Calculated properties

Cr on Ga's site in zinc-blende GaAs [F-43m] (net spin 2 μB at charge +1 and 3 μB at charge 0) was studied in hybrid DFT (HSE06) (remark: may be a broken-symmetry spin state), where its ΔQ (+1/0) equals 2.68 amu^½ Å and its largest atomic displacement between the +1 and 0 charge states equals 0.14 Å.
A vacancy on the Al sublattice in α-Al2O3 (N↑ − N↓ equivalent to 2 μB at q = -1 and 1 μB at q = -2, higher-lying local minimum at q = -1) was studied in DFT (r2SCAN) (remark: less sure for a partly filled level), where its ΔQ (-1/-2) equals 0.94 amu^½ Å and its largest atomic displacement between the -1 and -2 charge states equals 0.09 Å.
Within HISS, B on Si's site next to a vacancy of Si in 4H-SiC [P63mc] (on the hexagonal site of Si and the hexagonal site of Si, net spin 2 μB at charge -1 and 3 μB at charge -2, in a metastable form at charge -1) (remark: may be a broken-symmetry spin state; the spin is unsure; the pair isn't bound at some charges) is found to have a ΔQ (-1/-2) of 0.76 amu^½ Å and a largest atomic displacement between the -1 and -2 charge states of 0.10 Å.
Si substituting for P in InP (N↑ − N↓ equivalent to 1 μB at q = 0 and 0 μB at q = -1) was studied in DD-r²SCAN, where its ΔQ (0/-1) equals 1.75 amu^½ Å and its largest atomic displacement between the 0 and -1 charge states equals 0.07 Å.